r2SCAN run on Hf3Zr4N7 [R3] finished: lattice constant a = 8.529 angstrom, unit cell dimension c = 7.910 angstrom
r2SCAN run on monoclinic HfCu₈In₃ [Cm, monoclinic] finished: lattice constant a = 8.600 angstrom, b lattice parameter = 4.967 angstrom, unit cell dimension c = 8.639 angstrom